Simulation summary

Fr$_{2}$KCl$_{3}$ in P$\bar{3}$m1 by DFT (r2SCAN) -> bulk modulus B 15 GPa
TiFe$_{2}$Zn$_{20}$ in Fd$\bar{3}$m by SevenNet-0 (machine-learned potential) -> bulk modulus B 95 GPa
HfRh$_{6}$Al$_{5}$ in Cmmm by SevenNet-0 (machine-learned potential) -> bulk modulus B 195 GPa
Mn2Co3Si in Cmmm by DFT (r2SCAN) -> bulk modulus B 210 GPa
GaAl$_{3}$AsP$_{2}$Bi in Cm by hybrid DFT (HSE06) -> bulk modulus B 72 GPa
Ti$_{3}$Nb$_{3}$GeSi$_{2}$ in P$\bar{6}$2m by MACE-MPA-0 (machine-learned potential) -> bulk modulus B 178 GPa
FeZn$_{2}$ in I4$_{1}$/amd by DFT (PBEsol) -> bulk modulus B 133 GPa
cobalt metaborate in C2/c by DFT (PBEsol) (remark: not the ground state) -> bulk modulus B 214 GPa
Co3Si in I4/mmm by DFT (r2SCAN) -> bulk modulus B 227 GPa
FeCoPd4Ni10 in C2/m by EAM (force field) -> bulk modulus B 159 GPa
ordered CuAlS$_{1.5}$Te$_{0.5}$ in C2 by PET-MAD-S 1.6 (machine-learned potential) -> bulk modulus B 73 GPa
Cr$_{2}$MnZnF$_{8}$ in C2/m by DFT (PBEsol) (remark: not the ground state) -> bulk modulus B 86 GPa
CaMgS$_{2}$ in Cmcm by PET-OMat-S (machine-learned potential) (remark: doubtful: the cell is unstable against strain in DFT) -> bulk modulus B 53 GPa
ordered Hf$_{0.25}$Ti$_{0.75}$As$_{0.5}$P$_{0.5}$ in P3m1 by DFT (PBEsol) -> bulk modulus B 142 GPa
Mg3Y2Lu2Co2 in P2/m by PET-OMat-S (machine-learned potential) -> bulk modulus B 45 GPa
ordered Ba$_{2}$SrAl$_{0.5}$Ga$_{0.5}$O in I4/mmm by SevenNet-l3i5 (machine-learned potential) -> bulk modulus B 29 GPa